Computed values

| compound | space group | theory | result |
|---|---|---|---|
| KCaHoBr6 | P-31c | r²SCAN+rVV10 | formation energy -2.2 eV/atom |
| Au(H5O2)(NO3)4·H2O | C2/c | DFT-r2SCAN | r2SCAN gap without the coupling 2.58 eV |
| Ba6CuAu | P-31c | DFT-r2SCAN | bulk modulus 12 GPa |
| PtCu2Au | Cmmm | DFT-r2SCAN | electrons per atom (filled shells, Pt 5d) 9.2; band centre from the Fermi level (filled shells, Pt 5d) -2.89 eV; electrons per atom (filled shells, Cu 3d) 9.8; band centre from the Fermi level (filled shells, Cu 3d) -2.36 eV; electrons per atom (filled shells, Au 5d) 9.7; band centre from the Fermi level (filled shells, Au 5d) -4.76 eV |
| CsKCeF6 | P-31c | DFT-r2SCAN | nearest neighbours (Ce–F) 2.17 Å; nearest neighbours (K–F) 2.66 Å; nearest neighbours (Cs–F) 3.03 Å |
| Mg2HfCo9 | R-3m | DFT-r2SCAN | density 8.10 g/cm³ |
| Fe6CoIr5 | Immm | DFT-r2SCAN | sizes of spin moments (with spin-orbit coupling, Fe) 3.32 μB; sizes of spin moments (with spin-orbit coupling, Co) 2.10 μB; sizes of spin moments (with spin-orbit coupling, Ir) 0.96 μB; net spin moment (with spin-orbit coupling) 26.30 μB per formula unit |
| YbGa2 | P6/mmm | DFT-r2SCAN | unscreened plasma energy of free electrons 4.98 eV; least unscreened plasma energy over polarisations 4.38 eV; lowest plasmon 13.51 eV; sunlight absorbed by an opaque piece 38 %; daylight through a 10 nm film 20 %; width of hyperbolic range 0.00 eV |